| Crystal | Symmetry | System | Functional | Mean ε_trans [%] |
|---|---|---|---|---|
| yttrium nitride (Y₅N) | R-3m | uniaxial strain ε = -0.75% along [1-100] | r²SCAN | 0.179 |
| VPO₅ | P4₂/mbc | uniaxial strain ε = +1% along [001] | r²SCAN | -0.451 |
| ruthenium silicide (Ru₈Si) | I4/mmm | uniaxial strain ε = +2.4% along [110] | r²SCAN | -0.756 |
| intermetallic HfNiAl | P-62m | uniaxial strain ε = -2.4% along [1-100] | r²SCAN | 1.090 |
| AgKC₂N₂ | R-3m | uniaxial strain ε = -1% along [1-100] | PBEsol | 0.219 |
| intermetallic Pt₂In₃ | P-3m1 | uniaxial strain ε = -4.5% along [0001] | r²SCAN | 1.688 |
| niobium tungsten molybdenum sulfide (NbWMoS₆) | P3m1 | uniaxial strain ε = -1.5% along [11-20] | r2SCAN+D3(BJ) | 0.327 |
| niobium carbide (NbC) | P-6m2 | uniaxial strain ε = -0.8% along [0001] | r²SCAN | 0.185 |
| ordered CdS₀.₂₅Se₀.₅Te₀.₂₅ | P-4m2 | uniaxial strain ε = -0.5% along [001] | HSE06 | 0.181 |
| niobium sulfide (NbS) | P-6m2 | uniaxial strain ε = +1.5% along [1-100] | r²SCAN | -0.374 |
| DyPtSb | I-4m2 | -1% uniaxial strain along [001] | PBEsol | 0.294 |
| intermetallic Zr₅Al₃ | I4/mcm | uniaxial strain ε = -2.25% along [001] | r²SCAN | 0.520 |
| yttrium cobalt aluminum boride (Y₂Co₆Al₃B) | P-6m2 | uniaxial strain ε = -2% along [0001] | PBEsol | 0.836 |
| ordered CsSn₀.₅Ge₀.₅I₃ | R3m | uniaxial strain ε = -1% along [11-20] | PBEsol | 0.338 |
| wurtzite ZnSe | - | uniaxial strain ε = -1.5% along [1-100] | HSE06 | 0.434 |
| indium gallium aluminum nitride (In₅GaAlN₇) | R3m | uniaxial strain ε = -1% along [0001] | r²SCAN | 0.200 |